First-principles data

[PBEsol] trigonal Li2PbF6 in P-31m, No. 162: a-axis lattice constant = 5.041 angstrom, lattice parameter c = 4.675 angstrom, theoretical density = 5.409 g cm⁻³, ⟨dNN⟩ = 2.020 angstrom, shortest nearest-neighbor distance = 2.011 angstrom; vs expt.: a = 5.01, c = 4.66 Å (Li2ZrF6 type)
[rev-vdW-DF2] tetragonal TiNb14Al in P4/mmm, No. 123, neutral Nb vacancy defect (Vac_Nb) (site 3 of 5), pure-element reservoirs, 32-atom supercell (remark: doubtful: it includes the strain energy of another functional's geometry): E_form = 3.00 eV
[PBEsol] orthorhombic CaFe2Al3 in Cmcm, No. 63, neutral Al vacancy defect (Vac_Al) (8-fold site), pure-element reservoirs, 24-atom supercell: E_form = 2.70 eV
[HSE06] tetragonal ZrIr2Cu in P4/mmm, No. 123, neutral Cu vacancy defect (Vac_Cu), pure-element reservoirs, 32-atom supercell (remark: doubtful: it includes the strain energy of another functional's geometry): E_form = 2.19 eV
[mBEEF] CsHSe in P21/m (remark: doubtful: it includes the strain energy of another functional's geometry): heat of formation = -0.85 eV/atom; vs expt.: CsHSe (Pm-3m): formation enthalpy = -36.7 kcal/mol (298 K)
[HSE06] tetragonal CaY5Ru4(101) surface in P4/mmm, No. 123, t_film = 10.0 Å: E_vac − EF = 3.23 eV
[r2SCAN+D3(BJ)-ATM] monoclinic CaBi2O4(010) surface in C2/m, No. 12, t_film = 8.8 Å: calculated band gap = 2.44 eV
[optB88-vdW] trigonal RbSnInCl6 in P312, No. 149: calculated band gap = 2.73 eV
[PBE0] trigonal Sn3Ge11Si2 in P3m1, No. 156 (remark: doubtful): calculated widest DOS gap near the Fermi level EF = 0.565 eV, calculated energy of the lowest unoccupied state relative to the highest occupied state = 0.565 eV
[r2SCAN] monoclinic CoMnS3(010) surface in P21/m, No. 11, t_film = 8.2 Å (remark: doubtful): specific surface energy = 0.87 J m-2
[TASK] monoclinic MgPb7Se4S4 in Cm, No. 8: calculated band gap = 1.68 eV
[HSE06] KAg3ZrS4 in P-43m: V/N = 27.8 Å³/atom
[PBEsol] orthorhombic CaYZn4 in Immm, No. 71: calculated band gap = 0.00 eV
[PBEsol] monoclinic NaAgPbSe2 in P2/c, No. 13: V/N = 26.6 Å³/atom
[MACE-MPA-0 (machine-learned potential)] AlTaC2 in P3m1, Ge substituting for Al, 1 in 9 (remark: doubtful): substitution energy = 1.57 eV
[r2SCAN+D3(BJ)-ATM] monoclinic Hg2AsCl2 in C2/m, No. 12: calculated widest DOS gap near the Fermi level EF = 1.715 eV, calculated energy of the lowest unoccupied state relative to the highest occupied state = 1.715 eV
[PET-OMat-S (machine-learned potential)] PdNiCu4 in P4/mmm: heat of formation = -0.03 eV/atom
[HSE06] ZnO, Co substituting for Zn (Co_Zn), 1-in-24 replacement: calculated energy of the lowest unoccupied state relative to the highest occupied state = 2.019 eV, total magnetic moment per cell = 3 μB, maximum spin magnetic moment on a single atom = 2.590 μB
[PBEsol] triclinic Be2GeSiAsP3 in P1, No. 1: heat of formation = -0.29 eV/atom
[SevenNet-l3i5 (machine-learned potential)] orthorhombic La3Ni2Ge2 in Immm, No. 71: Voigt–Reuss–Hill shear modulus = 18.77 GPa, VRH Young's modulus = 50.86 GPa, ν_VRH = 0.355, polycrystalline longitudinal sound velocity = 3.513 km s⁻¹, polycrystalline transverse sound velocity = 1.667 km s⁻¹, Debye temperature from elastic wave velocities = 193.9 K
[PBEsol] TiNb3CN3 in R3m, (11-20) surface, 6.2 Å film: specific surface energy = 2.78 J m-2
[r2SCAN] Mg2Cd3Se5 in Cm, As substituting for Se (site 1 of 5), 1 in 15: a-axis lattice constant = 14.29 angstrom, unit cell dimension b = 4.228 angstrom, lattice parameter c = 10.56 angstrom, mean dopant-site bond length (CN = 4) = 2.628 angstrom, relative change in mean atomic volume = 0.098 %
[HSE12] orthorhombic Ni5CuGe2 in Pbam, No. 55, neutral antisite Ni on the Cu sublattice (Ni_Cu), 32 atoms/cell: density of states N(E) averaged over approximately EF ± 0.4 eV = 0.241 states/eV per atom
[r2SCAN] hexagonal ScCu2Al3 in P6/mmm, No. 191, Hf substituting for Sc (Hf_Sc), dopant: Hf, 16.7%: a-axis lattice constant = 5.200 angstrom, lattice parameter c = 3.972 angstrom, mean dopant-site bond length (CN = 18) = 3.163 angstrom, relative change in mean atomic volume = -0.436 %